Calculations on dissociation of adsorbed cyclo[CH2CH2CH2CH2CH2CH] into cyclo[CH2CH2CH2CH2CHCH]* and H* on Ru(10-15) with optB88-vdW//rev-vdW-DF2 (remark: the same calculation in rev-vdW-DF2 missed its lab check) yield an activation energy from the adsorbed reactant of 0.14 eV.
Calculations on CC(O)CC(C)O(a) → CC(O)CCO(a) + C(a) on the molybdenum (321) surface with rev-vdW-DF2 (remark: this method missed its lab check) yield an activation energy from the adsorbed reactant of 1.14 eV.
Calculations on CH3CH2C(C)(O)CHCHC(a) → CH3CH2C(O)CHCHC(a) + C(a) on the rhodium (211) surface with r²SCAN+rVV10//rev-vdW-DF2 (remark: the same calculation in rev-vdW-DF2 missed its lab check; the slab's lower magnetic state isn't used) yield an activation energy from the adsorbed reactant of 0.88 eV.
With RPBE//rev-vdW-DF2, we obtain for the reaction Hdmap* → dmap* + H* on Ni(111) (Hdmap: 1-dimethylamino-2-propanol, dmap: 1-dimethylamino-2-propoxide) (remark: the reactant is unbound in this method, so this means little) an activation energy from the adsorbed reactant of 0.89 eV.
With optB88-vdW//rev-vdW-DF2, we obtain for the reaction SiBrN(CH3)2* → SiN(CH3)2* + Br* on Si-terminated tetragonal MoSi2(112) (remark: the same calculation in rev-vdW-DF2 missed its lab check) an activation energy from the adsorbed reactant of 0.30 eV.
With r²SCAN+rVV10//rev-vdW-DF2, we obtain for the loss of one H atom from adsorbed CH3C(O)CHCHCHCH to the Ir(211) surface, leaving CH2C(O)CHCHCHCH* and H* (remark: the same calculation in rev-vdW-DF2 missed its lab check) an activation energy from the adsorbed reactant of 0.32 eV.
With optB88-vdW//rev-vdW-DF2, we obtain for the dissociation step Mo(NH2)F3(ad) → MoF3(ad) + NH2(ad) on β-Mo2N(001) with mixed Mo/N termination (remark: the same calculation in rev-vdW-DF2 missed its lab check) an activation energy from the adsorbed reactant of 1.17 eV.
Calculations on the reaction Ti(CH3CH(CH3)O)(NH3)* → Ti(CH3CH(CH3)O)(NH2)* + H* on N/Ti-terminated TiN(100) with r²SCAN+rVV10//rev-vdW-DF2 (remark: the same calculation in rev-vdW-DF2 missed its lab check; the barrier may be too low, as DFT didn't follow the whole path) yield an activation energy from the adsorbed reactant of 0.36 eV.